Computed values

* Y3PAs2 (space group I4/mmm): PET-OMAD-S (machine-learned potential) shear modulus (VRH average) 50.43 GPa, E_VRH 125.8 GPa, second-order elastic constant C11 146.7 GPa, second-order elastic constant C12 76.49 GPa, second-order elastic constant C13 25.36 GPa, second-order elastic constant C33 199.5 GPa
* Rh2AlIn (space group P-3m1), m/n superlattice, m = 3, n = 3: MACE-MPA-0 (machine-learned potential) shear modulus (VRH average) 61.75 GPa, E_VRH 164.6 GPa, ν (Hill average) 0.333, aggregate compressional wave velocity VP 5.113 km/s, transverse sound velocity vt of the polycrystalline aggregate 2.561 km/s, Debye temperature derived from elastic moduli 344.3 K
* zinc-blende ScN: SevenNet-0 (machine-learned potential) shear modulus (VRH average) 49.88 GPa, E_VRH 134.7 GPa, second-order elastic constant C11 187.8 GPa, second-order elastic constant C12 130.7 GPa, second-order elastic constant C44 72.46 GPa, ν (Hill average) 0.350
* Cu2AlGaO4 (space group P-3m1), m/n superlattice, m = 1, n = 1: MACE-MPA-0 (machine-learned potential) shear modulus (VRH average) 64.24 GPa, E_VRH 168.8 GPa, highest Γ-point phonon frequency of the simulation cell 723.6 cm^-1, ν (Hill average) 0.314, aggregate compressional wave velocity VP 6.562 km/s, transverse sound velocity vt of the polycrystalline aggregate 3.418 km/s
* PdCuIn2Bi (space group P3m1): MACE-MPA-0 (machine-learned potential) shear modulus (VRH average) 12.99 GPa, E_VRH 36.51 GPa, second-order elastic constant C11 87.25 GPa, second-order elastic constant C12 63.18 GPa, second-order elastic constant C13 52.12 GPa, second-order elastic constant C33 75.31 GPa
* AlGaSSe2 (space group Imm2), 1 + 1 superlattice: PET-OMat-S (machine-learned potential) shear modulus (VRH average) 19.25 GPa, E_VRH 46.75 GPa, highest Γ-point phonon frequency of the simulation cell 467.2 cm^-1, ν (Hill average) 0.215, aggregate compressional wave velocity VP 3.978 km/s, transverse sound velocity vt of the polycrystalline aggregate 2.398 km/s
* Zr8Rh2CuAg (space group Pmmm), m/n superlattice, m = 1, n = 1: PET-OMAD-S (machine-learned potential) shear modulus (VRH average) 44.03 GPa, E_VRH 117.9 GPa, ν (Hill average) 0.339, aggregate compressional wave velocity VP 4.751 km/s, transverse sound velocity vt of the polycrystalline aggregate 2.344 km/s, Debye temperature derived from elastic moduli 293.0 K
* Li4CaPbP2H2 (space group C2/m), m/n superlattice, m = 2, n = 2: SevenNet-0 (machine-learned potential) shear modulus (VRH average) 22.68 GPa, E_VRH 57.61 GPa, ν (Hill average) 0.270, aggregate compressional wave velocity VP 4.494 km/s, transverse sound velocity vt of the polycrystalline aggregate 2.523 km/s, Debye temperature derived from elastic moduli 333.1 K
* Pt6SnPb (space group R-3m), 2 + 2 superlattice: PET-OMat-S (machine-learned potential) shear modulus (VRH average) 43.98 GPa, E_VRH 122.0 GPa, ν (Hill average) 0.387, aggregate compressional wave velocity VP 3.627 km/s, transverse sound velocity vt of the polycrystalline aggregate 1.559 km/s, Debye temperature derived from elastic moduli 203.3 K
* Ag2ZnGeTe4 (space group I-4): PET-OMat-S (machine-learned potential) shear modulus (VRH average) 15.13 GPa, E_VRH 40.31 GPa, second-order elastic constant C11 53.99 GPa, second-order elastic constant C12 34.82 GPa, second-order elastic constant C13 33.36 GPa, second-order elastic constant C33 49.20 GPa
* Ta4V2FeRu (space group P4/mmm), m/n superlattice, m = 1, n = 1: PET-OMat-S (machine-learned potential) shear modulus (VRH average) 78.55 GPa, E_VRH 209.3 GPa, second-order elastic constant C11 308.8 GPa, second-order elastic constant C12 162.0 GPa, second-order elastic constant C13 149.2 GPa, second-order elastic constant C33 332.2 GPa
* GdLuTi4Ir4 (space group P4/nmm), 2 + 2 superlattice: MACE-MPA-0 (machine-learned potential) shear modulus (VRH average) 32.69 GPa, E_VRH 90.72 GPa, ν (Hill average) 0.388, aggregate compressional wave velocity VP 4.006 km/s, transverse sound velocity vt of the polycrystalline aggregate 1.717 km/s, Debye temperature derived from elastic moduli 215.1 K
* Co2PtCu3 (space group Amm2): EAM (force field) shear modulus (VRH average) 54.37 GPa, E_VRH 146.7 GPa, highest Γ-point phonon frequency of the simulation cell 292.3 cm^-1, ν (Hill average) 0.349, aggregate compressional wave velocity VP 4.437 km/s, transverse sound velocity vt of the polycrystalline aggregate 2.136 km/s
* InAlSe3 (space group R3m): SevenNet-l3i5+D3(BJ) (machine-learned potential) shear modulus (VRH average) 14.73 GPa, E_VRH 38.67 GPa, second-order elastic constant C11 81.27 GPa, second-order elastic constant C12 33.99 GPa, second-order elastic constant C13 18.03 GPa, second-order elastic constant C33 37.38 GPa
* Pd2B (space group Pnnm): MACE-MPA-0 (machine-learned potential) shear modulus (VRH average) 51.95 GPa, E_VRH 142.5 GPa, ν (Hill average) 0.372, aggregate compressional wave velocity VP 5.194 km/s, transverse sound velocity vt of the polycrystalline aggregate 2.345 km/s, Debye temperature derived from elastic moduli 333.9 K
* MgZrCo2Ni2 (space group Imm2), m/n superlattice, m = 1, n = 1: r2SCAN (remark: doubtful) shear modulus (VRH average) 56.36 GPa, E_VRH 150.1 GPa, highest Γ-point phonon frequency of the simulation cell 338.1 cm^-1, M_orb for the most magnetic atomic species 0.074 μB, ν (Hill average) 0.332, aggregate compressional wave velocity VP 5.534 km/s